DFT results

Formula	Symmetry	Case	Functional	Result
Be2Cd2ZnHgS6	Cm	shear strain of +2.25% between the [100] and [010] directions	HSE06	calculated band gap E_g 2.35 eV
In2Se2BrI	Cm	-	SCAN+rVV10	calculated band gap E_g 1.60 eV
PdNiSi2	Pmc21	-	GGA-PBEsol	volume per atom 13.2 Å3/atom
NbMnRuIr	F-43m	-	PET-OMat-S (machine-learned potential)	shear modulus (VRH average) 89.12 GPa; VRH-averaged elastic modulus E 237.6 GPa; elastic modulus C11 307.4 GPa; elastic modulus C12 201.9 GPa; elastic modulus C44 126.6 GPa; polycrystalline Poisson's ratio ν (Hill average) 0.333